Q: What does PET-OMat-S (machine-learned potential) give for AlGaInAs3 (space group P3m1)?
A: The bulk modulus K is 57 GPa.

Q: What does SevenNet-l3i5+D3(BJ) (machine-learned potential) give for CdMg2O3 (space group P21/m)?
A: The bulk modulus K is 151 GPa.

Q: What does DFT (PBE) give for CrMo3 (space group Fm-3m)?
A: The bulk modulus K is 255 GPa.

Q: What does DFT (PBEsol) give for ordered CuIn0.5Ga0.5O2 (space group P-3m1)?
A: The bulk modulus K is 146 GPa.

Q: What does EAM (force field) give for CoNiCu2Al6 (space group P3m1)?
A: The bulk modulus K is 89 GPa.

Q: What does PET-OMat-S (machine-learned potential) give for ordered InGa0.5Al0.5Se2S (space group P1)?
A: The bulk modulus K is 63 GPa.

Q: What does PET-OMat-S (machine-learned potential) give for MnTiPt2Mg2O8 (space group C2/m)?
A: The bulk modulus K is 116 GPa.

Q: What does GFN1-xTB (tight binding) give for ordered AlAs0.75P0.25 (space group P-43m)?
A: The bulk modulus K is 69 GPa.